{"compound": "wurtzite Al0.75Sc0.25N with La on 16.7% of the cation sites", "system": "(0001) film at -1% biaxial strain, one quasi-random Al28Sc12La8N48 cell, single domain", "method": "DFT-PBEsol", "remark": "not checked against measurements", "piezoelectric constant e33 [C/m²]": 1.87, "piezoelectric constant e31 [C/m²]": -0.78, "piezoelectric constant e15 [C/m²]": -0.66, "piezoelectric constant e31,f of a clamped film [C/m²]": -1.80}
{"compound": "wurtzite AlN with Mg on 2.08% of the cation sites and O on 2.08% of the anion sites", "system": "stress-free, one quasi-random Al47MgN47O cell, single domain", "method": "DFT-PBEsol", "remark": "not checked against measurements", "piezoelectric constant e33 [C/m²]": 1.61, "piezoelectric constant e31 [C/m²]": -0.64, "piezoelectric constant e15 [C/m²]": -0.35, "piezoelectric constant e31,f of a clamped film [C/m²]": -1.14}
{"compound": "wurtzite Al0.75Sc0.25N with 12.5% In on the cation sublattice", "system": "zero external stress, random alloy modelled by one Al30Sc12In6N48 SQS, no domain walls", "method": "DFT (LDA)", "remark": "not checked against measurements", "piezoelectric constant e33 [C/m²]": 2.18, "piezoelectric constant e31 [C/m²]": -0.73, "piezoelectric constant e15 [C/m²]": -0.33, "piezoelectric constant e31,f of a clamped film [C/m²]": -1.93}
{"compound": "O-doped wurtzite Al0.83Sc0.17N with O on 6.25% of anion sites and charge-compensating vacancies on 2.08% of cation sites", "system": "zero external stress, random alloy modelled by one Al39Sc8N45O3 SQS, no domain walls", "method": "DFT (LDA)", "remark": "not checked against measurements", "piezoelectric constant e33 [C/m²]": 2.38, "piezoelectric constant e31 [C/m²]": -0.73, "piezoelectric constant e15 [C/m²]": -0.31, "piezoelectric constant e31,f of a clamped film [C/m²]": -1.93}
{"compound": "wurtzite AlN with 33.3% Lu on the cation sublattice", "system": "(0001) film, -1% biaxial strain, one Al32Lu16N48 SQS, single-domain", "method": "DFT (LDA)", "remark": "not checked against measurements", "piezoelectric constant e33 [C/m²]": 2.03, "piezoelectric constant e31 [C/m²]": -0.76, "piezoelectric constant e15 [C/m²]": -0.40, "piezoelectric constant e31,f of a clamped film [C/m²]": -1.92}
{"compound": "La,Ga-codoped polar orthorhombic (Pca2_1) Hf0.5Zr0.5O2 with La on 6.25% and Ga on 6.25% of the cation sites and compensating vacancies on 3.12% of the O sites", "system": "zero stress, single Hf14Zr14La2Ga2O62 SQS, single domain, axis 1 ∥ long axis, axis 3 ∥ P (fluorite reference)", "method": "DFT (LDA)", "remark": "not checked against measurements", "piezoelectric constant e33 [C/m²]": -1.46, "piezoelectric constant e31 [C/m²]": -0.72, "piezoelectric constant e32 [C/m²]": -1.34, "piezoelectric constant e15 [C/m²]": -0.03, "piezoelectric constant e24 [C/m²]": 0.50}
{"compound": "wurtzite AlN with 16.7% Lu on the cation sublattice", "system": "(0001) film, -1% biaxial strain, one Al40Lu8N48 SQS, single-domain", "method": "r²SCAN+rVV10", "remark": "not checked against measurements", "piezoelectric constant e33 [C/m²]": 1.60, "piezoelectric constant e31 [C/m²]": -0.73, "piezoelectric constant e15 [C/m²]": -0.39, "piezoelectric constant e31,f of a clamped film [C/m²]": -1.37}
{"compound": "polar orthorhombic ZrO2 (space group 29) with a cation-site Ti fraction of 12.5%", "system": "(001) film, 0% biaxial strain, Zr28Ti4O64 SQS cell, single domain, axis 1 = long axis, axis 3 ∥ P (fluorite reference)", "method": "r²SCAN+rVV10", "remark": "not checked against measurements", "piezoelectric constant e33 [C/m²]": -2.87, "piezoelectric constant e31 [C/m²]": -4.31, "piezoelectric constant e32 [C/m²]": -3.35, "piezoelectric constant e15 [C/m²]": -0.52, "piezoelectric constant e24 [C/m²]": 0.64}
{"compound": "Pca2₁ Hf0.75Zr0.25O2 with 3.12% Sr on cation sites, compensated by vacancies on 1.56% of O sites", "system": "zero stress, single Hf23Zr8SrO63 SQS, single domain, axis 1 ∥ long axis, axis 3 ∥ P (fluorite reference)", "method": "DFT-PBEsol", "remark": "not checked against measurements", "piezoelectric constant e33 [C/m²]": -1.37, "piezoelectric constant e31 [C/m²]": -1.39, "piezoelectric constant e32 [C/m²]": -1.56, "piezoelectric constant e15 [C/m²]": -0.23, "piezoelectric constant e24 [C/m²]": 0.62}
{"compound": "As-doped wurtzite Al0.75Sc0.25N (2.08% anion substitution)", "system": "zero external stress, random alloy modelled by one Al36Sc12N47As SQS, no domain walls", "method": "DFT (LDA)", "remark": "not checked against measurements", "piezoelectric constant e33 [C/m²]": 2.39, "piezoelectric constant e31 [C/m²]": -0.74, "piezoelectric constant e15 [C/m²]": -0.28, "piezoelectric constant e31,f of a clamped film [C/m²]": -2.06}
{"compound": "wurtzite GaN with 16.7% B on the cation sublattice", "system": "(0001) film, +1% biaxial strain, one Ga40B8N48 SQS, single-domain", "method": "DFT-PBEsol", "remark": "not checked against measurements; linear only in small strains; functionals disagree widely", "piezoelectric constant e33 [C/m²]": 0.23}
{"compound": "silicon-doped wurtzite Al0.67Sc0.33N (18.8% of the cation sites) with 6.25% compensating cation vacancies", "system": "zero external stress, random alloy modelled by one Al20Sc16Si9N48 SQS, no domain walls", "method": "DFT-HSE06", "remark": "not checked against measurements", "piezoelectric constant e33 [C/m²]": 2.64, "piezoelectric constant e31 [C/m²]": -0.67, "piezoelectric constant e15 [C/m²]": -0.18, "piezoelectric constant e31,f of a clamped film [C/m²]": -2.32}